{"compound": "Ag2CuRbTeSe", "space_group": "No. 8", "method": "HSE06 hybrid DFT", "maximum zone-centre phonon frequency ω_max of the modelled cell [cm-1]": 286.1, "mixing energy relative to RbCu3TeSe and RbAg3TeSe in the P3m1 structure [meV/atom]": -4.291}
{"compound": "ZrHfGe2O8", "space_group": "No. 65", "method": "HSE06 hybrid DFT", "theoretical band gap E_g [eV]": 3.2}